{"compound": "GaN (gallium nitride)", "system": "Fe_Ga–Al_Ga complex, M_tot = 5 μ_B at q = 0, M_tot = 4 μ_B at q = -1", "method": "HISS", "configuration coordinate displacement ΔQ for the 0/-1 transition [amu^½ Å]": 0.94, "largest single-atom relaxation between charge states 0 and -1 [Å]": 0.09}
{"compound": "α-Al2O3", "space_group": "R-3c", "system": "Li on Al's site, net spin 1 μB at charge +1 and 0 μB at charge 0", "method": "HISS", "configuration coordinate displacement ΔQ for the +1/0 transition [amu^½ Å]": 1.65, "largest single-atom relaxation between charge states +1 and 0 [Å]": 0.16}
{"compound": "3C-SiC", "space_group": "F-43m", "system": "interstitial Si, net spin 1 μB at charge +3 and 2 μB at charge +2", "method": "r²SCAN", "remark": "the spin is unsure; depends on the cell's size", "configuration coordinate displacement ΔQ for the +3/+2 transition [amu^½ Å]": 0.33, "largest single-atom relaxation between charge states +3 and +2 [Å]": 0.02}
{"compound": "HfZrO₄ (HZO)", "space_group": "Pc, monoclinic", "system": "Nᵢ center, M_tot = 1 μ_B at q = 0, M_tot = 0 μ_B at q = -1", "method": "HISS", "configuration coordinate displacement ΔQ for the 0/-1 transition [amu^½ Å]": 5.35, "largest single-atom relaxation between charge states 0 and -1 [Å]": 0.68}
{"compound": "antiferrodistortive STO", "system": "substitutional vanadium on the Ti site, M_tot = 0 μ_B at q = +1, M_tot = 1 μ_B at q = 0", "method": "DD-r2SCAN", "remark": "depends on the cell's size; may include a distortion of the host itself", "configuration coordinate displacement ΔQ for the +1/0 transition [amu^½ Å]": 2.45, "largest single-atom relaxation between charge states +1 and 0 [Å]": 0.17}
{"compound": "Si (silicon)", "system": "Crᵢ–In_Si complex, M_tot = 4 μ_B at q = +1, M_tot = 5 μ_B at q = 0", "method": "DD-r2SCAN", "configuration coordinate displacement ΔQ for the +1/0 transition [amu^½ Å]": 1.53, "largest single-atom relaxation between charge states +1 and 0 [Å]": 0.10}
{"compound": "AlN (aluminum nitride)", "system": "Pt_Al center, M_tot = 1 μ_B at q = -2, M_tot = 0 μ_B at q = -3", "method": "HSE", "configuration coordinate displacement ΔQ for the -2/-3 transition [amu^½ Å]": 5.52, "largest single-atom relaxation between charge states -2 and -3 [Å]": 0.36}
{"compound": "a Ga vacancy near the interface of Al2O3 on Ga-terminated GaAs(001)", "system": "0.1 Å into the GaAs from interface 1, the upper cation-terminated (001) face of GaAs against Al2O3, at a site bonded to 2 As + 3 O", "method": "HSE", "remark": "one site in one model; includes a wider rearrangement of the stack; not converged with the cell's size; this method missed its lab check; includes rebonding", "configuration coordinate displacement ΔQ for the -1/-3 transition [amu^½ Å]": 27.5}
{"compound": "interstitial H near the interface of pseudomorphic Si on Si0.75Ge0.25(001)", "system": "4.1 Å into the Si from interface 1, bonded to 2 Si at charge +1, bonded to 1 Si at charge -1", "method": "HSE", "remark": "one site in one model; this method missed its lab check; includes rebonding", "configuration coordinate displacement ΔQ for the +1/-1 transition [amu^½ Å]": 4.9}
{"compound": "GaAs (gallium arsenide)", "system": "V_As–C_As complex, M_tot = 1 μ_B at q = -1, M_tot = 0 μ_B at q = -2", "method": "r²SCAN", "remark": "one charge is never the lowest (negative U); the pair isn't bound at some charges", "configuration coordinate displacement ΔQ for the -1/-2 transition [amu^½ Å]": 9.73, "largest single-atom relaxation between charge states -1 and -2 [Å]": 0.70}
{"compound": "bixbyite indium(III) oxide", "system": "Te_O center, M_tot = 0 μ_B at q = +4, M_tot = 1 μ_B at q = +3", "method": "HISS", "remark": "it has rearranged away from the named sites; one charge is never the lowest (negative U)", "configuration coordinate displacement ΔQ for the +4/+3 transition [amu^½ Å]": 4.77, "largest single-atom relaxation between charge states +4 and +3 [Å]": 0.36}
{"compound": "m-hafnia", "system": "V_O–Ba_Hf complex, on O bonded to 3 Hf at 2.08 Å on average, magnetization 0 μB per cell at charge -2 and 1 μB per cell at charge -3", "method": "r²SCAN", "remark": "one charge would lose its carrier to a band", "configuration coordinate displacement ΔQ for the -2/-3 transition [amu^½ Å]": 2.07, "largest single-atom relaxation between charge states -2 and -3 [Å]": 0.11}